At the HSE06 level, As on Si's site next to vanadium (V, which isn't a vacancy) on Si's site in 4H-SiC in P63mc (4H polytype, charge +1, spin 1/2, on the hexagonal site of Si and the quasi-cubic site of Si, about Cs symmetry, nucleus: Si with 4 C at 1.87 to 1.90 Å, 3.04 Å from the atom with the most spin) (remark: the isotropic part lacks core polarization) shows a ²⁹Si isotropic hyperfine coupling constant of -39.3 MHz and a ²⁹Si dipolar hyperfine coupling T (A∥ = a$_{iso}$ + 2T) of -2.53 MHz.